Within rev-vdW-DF2, the band of the C-C stretch of CH3 bonded to C (mixed with the rock of CH3 bonded to C; symmetric N-C stretch of CH bonded to two C and N; the highest in wavenumber of 3 such; one mode per cell) at the reacting site after the step SiH3(NiPr2) → SiH3* + NiPr2* on bare Mo(110) (1.1 nm² cell) (remark: the product may have lower forms) is found to have an avg. bond length (stretching bonds) of 1.532 angstrom.
The band of the N-H stretch of weakly hydrogen-bonded NH2 bonded to Hf and Si (the lower in wavenumber of 2 such; one mode per cell) at the reacting site after the step N-H* + HfBr4 → N-HfBr3* + HBr on (0001)-oriented β-Si₃N₄ with 6.0 NH₂ and 6.0 NH surface species per nm² (1.5 nm² cell) was studied in PBEsol (remark: the product may have lower forms), where its avg. bond length (stretching bonds) equals 1.039 angstrom.
The band of the Si-O stretch of OH bonded to Si (mixed with the motion of the slab's own bonds; bend of OH bonded to Si; the higher in wavenumber of 2 such; 6 modes per cell) at the reacting site before the step O-MoOCl3* + H2O → O-MoOCl2(OH)* + HCl (earlier: MoOCl4 binds at O-H and loses Cl as HCl) on α-cristobalite SiO₂(101) slab bearing 4.9 single silanols (≡Si-OH) per square nanometer of surface (1.6 nm² cell) was studied in rev-vdW-DF2, where its avg. bond length (stretching bonds) equals 1.635 angstrom.
Within r2SCAN+rVV10, the band of the O-H stretch of OH bonded to Al (the higher in wavenumber of 2 such; one mode per cell) at the reacting site before the step O-H* + HfCl4 → O-HfCl3* + HCl on a-Al₂O₃ terminated by OH at an areal density of 7.2 nm⁻² (1.1 nm² cell) (remark: one small patch, and a learned potential made the glass; other bonds also changed, which the equation doesn't show) is found to have an avg. bond length (stretching bonds) of 0.956 angstrom and a bond-parallel Cartesian force constant k∥ between the two bonded atoms of 52.2 eV/Å².